Computed values

rock salt GaN with Ca on 25% of the cation sites and Ge on 25% of the cation sites, stress-free, one quasi-random Ga24Ca12Ge12N48 cell by LDA (remark: the same calculation in r2SCAN+rVV10 missed its lab check) => energy relative to the wurtzite phase 389.0 meV per formula unit
sphalerite-structure GaN:(Sr,Hf) with 4.17 at.% Sr and 4.17 at.% Hf relative to all cations, fully relaxed, single Ga44Sr2Hf2N48 SQS by r2SCAN (remark: not checked against measurements) => energy relative to the wurtzite phase 37.7 meV per formula unit
flat-constrained layered hexagonal Al0.67Sc0.33N with 2.08% As substitution on the anion sublattice, fully relaxed, single Al32Sc16N47As SQS by HSE06 on r²SCAN+rVV10 geometries (remark: not checked against measurements) => energy relative to the wurtzite phase 126.1 meV per formula unit
rock salt AlN with Be on 16.7% of the cation sites and Si on 16.7% of the cation sites, stress-free, one quasi-random Al32Be8Si8N48 cell by LDA (remark: the same calculation in r2SCAN+rVV10 missed its lab check) => energy relative to the wurtzite phase 343.8 meV per formula unit
zinc blende GaN with Mg on 18.8% of the cation sites and compensating vacancies on 6.25% of the N sites, stress-free, one quasi-random Ga39Mg9N45 cell by r2SCAN (remark: not checked against measurements) => energy relative to the wurtzite phase 40.4 meV per formula unit
rock-salt Al0.75Sc0.25N co-doped with 2.08 at.% Mg and 2.08 at.% Si (cation basis), fully relaxed, single Al34Sc12SiMgN48 SQS by PBEsol (remark: the same calculation in r2SCAN+rVV10 missed its lab check) => energy relative to the wurtzite phase 79.3 meV per formula unit
rock salt AlN with Mg on 8.33% of the cation sites and Ge on 8.33% of the cation sites, stress-free, one quasi-random Al40Mg4Ge4N48 cell by LDA (remark: the same calculation in r2SCAN+rVV10 missed its lab check) => energy relative to the wurtzite phase 208.7 meV per formula unit
magnesium and germanium co-doped GaN, hexagonal BN-like polymorph with planarity enforced, 16.7% and 16.7% of cation sites respectively, fully relaxed, single Ga32Mg8Ge8N48 SQS by LDA (remark: not checked against measurements) => energy relative to the wurtzite phase 394.6 meV per formula unit
lithium and tantalum co-doped GaN, hexagonal BN-like polymorph with planarity enforced, 16.7% and 16.7% of cation sites respectively, fully relaxed, single Ga32Li8Ta8N48 SQS by LDA (remark: not checked against measurements) => energy relative to the wurtzite phase 152.1 meV per formula unit
zinc blende AlN with Li on 16.7% of the cation sites and Ta on 16.7% of the cation sites, stress-free, one quasi-random Al32Li8Ta8N48 cell by HSE06 on r²SCAN+rVV10 geometries (remark: not checked against measurements) => energy relative to the wurtzite phase 51.9 meV per formula unit
zinc and hafnium co-doped Al0.75Sc0.25N, hexagonal BN-like polymorph with planarity enforced, 4.17% and 4.17% of cation sites respectively, fully relaxed, single Al32Sc12Hf2Zn2N48 SQS by LDA (remark: not checked against measurements) => energy relative to the wurtzite phase 52.1 meV per formula unit
hexagonal ZnO (layered, basal planes fixed flat) with 8.33% Li cation-site occupancy and a compensating O-site vacancy fraction of 4.17%, fully relaxed, single Zn44Li4O46 SQS by PBEsol (remark: not checked against measurements) => energy relative to the wurtzite phase 91.6 meV per formula unit